{"compound": "amorphous In-Zn oxide (In:Zn = 1:3)", "system": "Zn atom (bonded to 4 O; 2.75 Å from the defect) at interstitial H (charge +1; as a hydroxyl; nearest metals Zn at 2.3 Å, In at 2.7 Å, Zn at 2.7 Å, Zn at 2.8 Å and In at 2.8 Å)", "method": "r2SCAN", "remark": "such values missed their lab check; a learned potential made the glass", "⁶⁷Zn C_Q [MHz]": 18.5, "asymmetry ηQ of the quadrupole coupling tensor": 0.57}
{"compound": "otherwise H-terminated Si(001)-2×1", "system": "band of the rock of SiH3 bonded to Ge (2 modes per cell) at the reacting site after the step SiH3CH3(g) → SiH3* + CH3* (at neighbouring atoms of two dimers in one row (bare Ge and bare Ge)), slab model with a cell area of 2.4 nm²", "method": "r2SCAN+rVV10", "remark": "the product may have lower forms", "harmonic freq. (intensity-weighted avg.) [cm^-1]": 511, "harmonic wavenumber after deuteration (H → D) [cm^-1]": 381}